## AlCa3Li2 (space group P4/mmm)
rev-vdW-DF2 results
remark: doubtful: it includes the strain energy of another functional's geometry
ΔHf: -0.08 eV atom⁻¹

## ordered Ga0.25Al0.75As0.75P0.25 (space group Pmm2)
DFT (PBEsol) results
remark: without LO-TO splitting
highest Γ-point phonon frequency: 423 cm⁻¹

## ordered KSe0.25S0.75 (space group P3m1)
r2SCAN+D3(BJ) results
volume per atom: 29.9 Å^3/atom

## HLuTe (space group P-6m2)
WC results
effective mass of electrons: 0.28 m_0